| Compound | Symmetry | Case | experiment | Method | Remark | Result |
|---|---|---|---|---|---|---|
| Fe2P2O7 (ferrous pyrophosphate) | C2/m | -0.5% [010] uniaxial strain | - | DFT-r2SCAN | - | largest spin moment on one atom 3.691 μB |
| IrNb9 | C2/m | - | - | PET-OMat-S (machine-learned potential) | - | volume 17.8 Å³ per atom |
| AlPbRh4Sc2 | P4/mmm | - | - | DFT-HSE06 | without LO-TO splitting | highest zone-center phonon 320 cm⁻¹ |
| Cu3Ni6Ru4Co2 | C2/m | -0.75% [010] uniaxial strain | - | DFT-PBEsol | - | density of states within about 0.4 eV of the Fermi level 1.199 states/eV per atom; spin polarisation near the Fermi level -13.01 %; largest spin moment on one atom 0.969 μB; energy relative to the unstrained cell 0.588 meV/atom; uniaxial stress, positive in tension -2.255 GPa |
| ZrSi2 | Cmcm | - | band gap 0 eV (metallic, no gap) | DFT-r2SCAN | - | calculated band gap 0.00 eV |
| Pt3PdSi8 | Pm-3m | - | - | DFT-PBEsol | doubtful | refractive index at 589 nm 3.657; refractive index at 193 nm 2.133 |
| Zn2HgMg2Se5 | R3m | - | - | SevenNet-l3i5 (machine-learned potential) | - | volume 26.4 Å³ per atom |
| Pb4HgSTe4 | I4mm | - | - | r²SCAN+rVV10 | - | formation energy -0.39 eV per atom |